Simulation summary

We ran PBEsol on ZrTaCu2 (P4mm) (at 2 GPa) and found that its a is 4.429 angstrom, its length of lattice vector c is 9.434 angstrom, its ρ is 10.75 g/cm³, its mean nearest-neighbor separation is 2.677 angstrom, its minimum first-shell distance around Zr is 2.698 angstrom and its longest center-to-vertex distance in the Zr coordination polyhedron is 3.266 angstrom.
When LiPbCrF6 (P-31c) is calculated with PBE+U, the a is 5.300 angstrom and the length of lattice vector c is 10.62 angstrom.